Computed values

When V₂Os (P-3m1) is calculated with HSE06 hybrid DFT, the density of electronic states g(E) within roughly 0.2 eV on either side of the Fermi level is 0.334 states/eV per atom, the isotropic shear modulus μ (Hill approximation) is 154.9 GPa, the isotropic Young's modulus in the Voigt–Reuss–Hill (VRH) scheme is 396.0 GPa, the C11 is 496.0 GPa, the C12 is 181.3 GPa and the C13 is 212.9 GPa.